Ra6Sr7H26 (space group C2/m) was studied in r2SCAN meta-GGA, where its formation energy from the elements equals -0.5 eV atom⁻¹.
anticotunnite Cs2Se was studied in r2SCAN meta-GGA, where its formation energy from the elements equals -1.3 eV atom⁻¹.